tetragonal Ac$_{5}$BaSb$_{2}$Te$_{3}$S [P4/mmm] by r²SCAN+rVV10 → E$_{surf}$ for the lowest-energy termination of the most easily formed face 0.66 J m⁻², work function of the most stable termination of the lowest-energy surface 1.21 eV
triclinic GaAuF$_{8}$(001) surface [P$\bar{1}$] by r²SCAN+rVV10 → semilocal ionization energy 10.11 eV, χ (semilocal DFT) 8.20 eV